DFT results

According to r2SCAN, Li3RhB2C2 in R-3m has an atomic volume of 9.0 Å^3/atom.

At the r2SCAN level, SrICl in Pnma shows a r2SCAN electronic dielectric constant of 3.68.

At the a learned potential, which relaxed it where DFT didn't level, NbSb in P6/mmm shows a MLIP-relaxed volume of 22.43 Å^3/atom, a ΔE_f (MLIP-only relaxation) of -0.201 eV per atom and a ML-predicted energy above hull at the ML-relaxed geometry of 184 meV atom⁻¹.

According to r²SCAN+rVV10, RhAu3Sn4 in P-3m1 has a spectrally averaged (700–1350 nm) volume-normalised absorption of a small nanosphere in water of 3.7 μm² per μm³ and a spectrally averaged (400–700 nm) volume-normalised absorption of a small nanosphere in water of 13.8 μm² per μm³.